Calculated properties

CaZn2As2 in P-3m1, #164 | r2SCAN with spin-orbit coupling | signed inversion gap at the r2SCAN level (positive if normal, negative if inverted): 0.81 eV
GePN3 in Cc | DFT (r2SCAN) | ρ_calc: 4.03 g/cm³ | ΔE vs. competing phases: 28 meV atom⁻¹ | cohesion energy: 4.60 eV/atom
Sc4CO in Imma, (100) surface | DFT (r2SCAN) | γ_surf: 1.6 J m⁻²
Ag2CuSbS4 in I-42m, #121, temperature: 300 | hybrid DFT (HSE06) | κ_L along c at room temperature (HSE06, phonon BTE): 0.95 W/(m·K)
K2NaAlAs2 in Ibam, #72 | Boltzmann equation in r2SCAN | fractional contribution of intermode tunnelling to κ_ph at room temperature from the phonon Boltzmann equation in r2SCAN: 5.88 % | r2SCAN Boltzmann-transport lattice thermal conductivity anisotropy (highest/lowest direction) at room temperature: 2.60 | minimum principal component of κ_ph(300 K) from the BTE at the r²SCAN level: 1.23 W/(m·K) | mean phonon Γ/ω at room temperature (r2SCAN BTE): 1.68 % | directionally averaged lattice contribution to the thermal conductivity at room temperature (DFT, r2SCAN): 2.17 W/(m·K)
Hg2ZnSe3 in Cc, #9 | hybrid DFT (HSE06) | atomic volume: 27 Å³ per atom
BiSc3Te2 in R-3m, #166 | r2SCAN with the coupling to phonons | linear specific heat coefficient at the r2SCAN level: 7.78 mJ/(mol K²)
Zn2Mo3O8 in P6_3mc, #186 | Boltzmann equation in r2SCAN+U | relative contribution of phonon coherences to the lattice thermal conductivity at room temperature (BTE, r2SCAN+U): 3.37 % | ratio of κ_ph along the most conductive direction to that along the least conductive (300 K, Boltzmann equation, r²SCAN+U): 1.60 | κ_lat along the lowest-conductivity axis (T = 300 K, BTE, r²SCAN+U): 7.12 W/(m·K) | average phonon linewidth-to-frequency ratio at room temperature from the Boltzmann transport equation with r2SCAN+U: 1.29 % | average lattice thermal conductivity at room temperature (r2SCAN+U): 9.90 W/(m·K)
ZnIn2GeN4 in I-42m, #121 | r2SCAN, static, by perturbation theory | static SHG d_max (parallel polarizations): 6.91 pm/V | powder average of the second-order non-linear coefficient d at zero frequency: 5.06 pm/V
SrSc2S4 in Pnma, #62 | r2SCAN+rVV10 | incompressibility: 78 GPa
Cu5VO6(AsO4) in P2_1/c, #14 | r2SCAN+U (remark: the magnetic order is undecided) | net magnetic moment μ: 0.1 μB/atom
LiVO3 (lithium metavanadate) in R-3, #148, temperature: 900, bands: hse06, carriers: electrons, doping: 19 | strained cells' stresses (r2SCAN) | AMSET input longitudinal modulus: 175 GPa
Ta2Pd3Se8 in Pbam, #55, temperature: 600, carriers: electrons, doping: 19 | DFT (r2SCAN) | AMSET n-type PF_best/PF_worst at 600 K and the optimal doping for the best axis: 8.5 | maximum n-type thermoelectric figure of merit at 600 K for an assumed κ_L: 1.26 | electron deformation potential: 0.8 eV | ε_inf specified in the AMSET settings: 13.0
Cu2ZnSiTe2Se2 in C2, #5 | hybrid DFT (HSE06) (remark: without LO-TO splitting) | highest phonon wavenumber at q = 0 (without LO–TO splitting): 398 cm⁻¹
Sc6AsS3 (10-2) in P2_1/m, #11 | DFT (r2SCAN) | γ_surf: 1.1 J m⁻²
chalcopyrite CdSiSb2 | Boltzmann equation in r2SCAN+rVV10 | fractional contribution of intermode tunnelling to κ_ph at room temperature from the phonon Boltzmann equation in r2SCAN: 1.69 % | r2SCAN Boltzmann-transport lattice thermal conductivity anisotropy (highest/lowest direction) at room temperature: 1.10 | minimum principal component of κ_ph(300 K) from the BTE at the r²SCAN level: 5.50 W/(m·K) | mean phonon Γ/ω at room temperature (r2SCAN BTE): 1.00 % | mean κ_lat at room temperature obtained by solving the phonon Boltzmann equation with r2SCAN force constants: 5.87 W/(m·K)